DFT results

1. LaY3PtCu3 (Pmm2): r²SCAN speed of sound (shear waves, polycrystal) 1.670 km/s, Debye temperature (elastic) 198.3 K
2. orthorhombic Zr4N3O (Cmmm): HSE speed of sound (shear waves, polycrystal) 4.303 km/s, Debye temperature (elastic) 623.7 K
3. tetragonal Y8Cu3Au3Zn2 (I4/mmm): MACE-MPA-0 (machine-learned potential) speed of sound (shear waves, polycrystal) 2.127 km/s, Debye temperature (elastic) 249.9 K
4. monoclinic Gd3YSc4O12 (Pm): SevenNet-l3i5+D3(BJ) (machine-learned potential) speed of sound (shear waves, polycrystal) 3.487 km/s, Debye temperature (elastic) 500.2 K
5. Sr2CaGa2P4 (P1): MACE-MPA-0+D3(BJ) (machine-learned potential) speed of sound (shear waves, polycrystal) 2.832 km/s, Debye temperature (elastic) 328.5 K
6. triclinic Fr3CsH4O4 (P1): PET-MAD-S 1.6 (machine-learned potential) speed of sound (shear waves, polycrystal) 1.476 km/s, Debye temperature (elastic) 181.1 K
7. cubic Fe12Co3Ni (Pm-3m): DFT-LDA speed of sound (shear waves, polycrystal) 3.465 km/s, Debye temperature (elastic) 524.9 K
8. orthorhombic Sr4SiGeO8 (F222): rigid-ion Morse (force field) speed of sound (shear waves, polycrystal) 2.469 km/s, Debye temperature (elastic) 326.1 K
9. triclinic Cd4As7P (P1): SevenNet-l3i5 (machine-learned potential) speed of sound (shear waves, polycrystal) 1.576 km/s, Debye temperature (elastic) 173.9 K
10. rhombohedral La2Y2Zn3Ga (R3m): PET-OMat-S (machine-learned potential) speed of sound (shear waves, polycrystal) 2.102 km/s, Debye temperature (elastic) 238.5 K
11. orthorhombic Sc12Ga2AlZn (Imm2): PET-OMAD-S (machine-learned potential) speed of sound (shear waves, polycrystal) 3.134 km/s, Debye temperature (elastic) 378.4 K
12. monoclinic Na2BaSrB2O6 (Cm): SevenNet-l3i5 (machine-learned potential) speed of sound (shear waves, polycrystal) 2.670 km/s, Debye temperature (elastic) 374.2 K
13. orthorhombic Ta3CuAu2Zn6 (Cmmm): r²SCAN speed of sound (shear waves, polycrystal) 2.133 km/s, Debye temperature (elastic) 287.5 K
14. monoclinic RhCoRu2Ni2 (Cm): SevenNet-0 (machine-learned potential) speed of sound (shear waves, polycrystal) 2.220 km/s, Debye temperature (elastic) 322.1 K
15. cubic Mn4FeRu3Ni4Ga4 (P-43m): DFT-LDA speed of sound (shear waves, polycrystal) 2.914 km/s, Debye temperature (elastic) 427.7 K
16. monoclinic Tl4Cr2F2I3Cl3 (C2): SevenNet-l3i5 (machine-learned potential) speed of sound (shear waves, polycrystal) 0.991 km/s, Debye temperature (elastic) 106.0 K
17. Sc4SbTeS3 (Cm): PET-OMat-S (machine-learned potential) speed of sound (shear waves, polycrystal) 2.977 km/s, Debye temperature (elastic) 345.8 K
18. monoclinic Ru2SbAsS2 (P21): PET-OMAD-S (machine-learned potential) speed of sound (shear waves, polycrystal) 3.532 km/s, Debye temperature (elastic) 452.2 K
19. rhombohedral Co2Ag2Cu (R3m): GGA-PBEsol speed of sound (shear waves, polycrystal) 2.428 km/s, Debye temperature (elastic) 342.5 K
20. YSc2AlInN5 (C2/m): SevenNet-0 (machine-learned potential) speed of sound (shear waves, polycrystal) 4.107 km/s, Debye temperature (elastic) 597.3 K
21. monoclinic K2Rh2SeS3 (Cm): PET-OMat-S (machine-learned potential) speed of sound (shear waves, polycrystal) 2.714 km/s, Debye temperature (elastic) 323.8 K
22. tetragonal Ta2V2Cr3W5Mo4 (I-42m): MACE-MPA-0 (machine-learned potential) speed of sound (shear waves, polycrystal) 2.716 km/s, Debye temperature (elastic) 368.2 K
23. orthorhombic Ca2Mn2CuNiAs4 (I212121): PET-OMat-S (machine-learned potential) speed of sound (shear waves, polycrystal) 1.992 km/s, Debye temperature (elastic) 255.6 K
24. orthorhombic TiTa5NiPt (Pmm2): PET-OMat-S (machine-learned potential) speed of sound (shear waves, polycrystal) 2.277 km/s, Debye temperature (elastic) 296.9 K